Calculated properties

| Formula | Symmetry | Theory | Result |
|---|---|---|---|
| barium manganese tungsten oxide (Ba3Mn2WO9) | #164 | r2SCAN+U | electrons per atom (filled shells, O 2p) 5.1; band centre from the Fermi level (filled shells, O 2p) -3.28 eV |
| C14H14N2O4S | #2 | r2SCAN+rVV10 | electrons per atom (filled shells, C 2p) 2.8; band centre from the valence band top (filled shells, C 2p) -4.68 eV; electrons per atom (filled shells, H 1s) 0.7; band centre from the valence band top (filled shells, H 1s) -5.44 eV; electrons per atom (filled shells, O 2p) 4.6; band centre from the valence band top (filled shells, O 2p) -3.83 eV |
| intermetallic TiNbAu6 | #12 | r2SCAN | electrons per atom (filled shells, Ti 3d) 2.9; band centre from the Fermi level (filled shells, Ti 3d) -1.97 eV; electrons per atom (filled shells, Nb 4d) 4.4; band centre from the Fermi level (filled shells, Nb 4d) -2.62 eV; electrons per atom (filled shells, Au 5d) 9.6; band centre from the Fermi level (filled shells, Au 5d) -4.95 eV |
| dysprosium tin oxide (Dy2Sn2O7) | #227 | r2SCAN | electrons per atom (filled shells, O 2p) 5.0; band centre from the valence band top (filled shells, O 2p) -2.09 eV |